Calculated properties

[r2SCAN molecular dynamics] bare Si(100) p(2x2) slab with tilted dimers, one impact of a neutral 25 eV He atom, target at 0 K, bombarded at normal incidence, line of incidence 1.79 Å from Si in the surface plane and 0.84 Å from Si 1.4 Å beneath it, depth zero at the highest host atom, negative on the vacuum side (remark: one trajectory, not a mean): kinetic energy of the projectile at t = 12.4 fs = 15.96 eV, kinetic energy of the projectile at t = 14.8 fs = 14.45 eV, kinetic energy of the projectile at t = 47.7 fs = 2.97 eV, kinetic energy of the projectile at t = 55.9 fs = 10.32 eV, kinetic energy of the projectile at t = 142.7 fs = 1.63 eV, kinetic energy of the projectile at t = 252.4 fs = 1.34 eV